Computed values

## gaseous SiH3(dmp), name: (3-dimethylaminopropyl)silane
binary-encounter-Bethe (BEB) theory on Hartree-Fock orbitals with an ωB97M-V threshold results
remark: not checked against measurements
peak value of the total electron ionisation cross-section Q$_{ion}$: 19.7 Å²
electron impact energy at maximum σ$_{ion}$: 73 eV

## gaseous ZrOI, name: iodooxozirconium
binary-encounter-Bethe (BEB) theory on Hartree-Fock orbitals with an ωB97M-V threshold results
remark: not checked against measurements; Hartree-Fock's electronic state may differ from DFT's
peak value of the total electron ionisation cross-section Q$_{ion}$: 11.8 Å²
electron impact energy at maximum σ$_{ion}$: 60 eV

## gaseous W(OMe)4, name: tetramethoxotungsten
binary-encounter-Bethe (BEB) theory on Hartree-Fock orbitals with an ωB97M-V threshold results
remark: not checked against measurements; its ionization threshold is unsure; Hartree-Fock's electronic state may differ from DFT's
peak value of the total electron ionisation cross-section Q$_{ion}$: 22.0 Å²
electron impact energy at maximum σ$_{ion}$: 83 eV

## gaseous Nb(NtBu)F3, name: (tert-butylimido)trifluoroniobium
binary-encounter-Bethe (BEB) theory on Hartree-Fock orbitals with an ωB97M-V threshold results
remark: not checked against measurements; Hartree-Fock's electronic state may differ from DFT's
peak value of the total electron ionisation cross-section Q$_{ion}$: 18.0 Å²
electron impact energy at maximum σ$_{ion}$: 90 eV